Formula	Symmetry	System	Method	Δz of surface Al (positive away from the slab center) [Å]
scandium gold aluminum germanide ScAuAl4Ge2	R-3m	(10-14)-oriented surface, Al termination above Al and Ge	r²SCAN	-0.22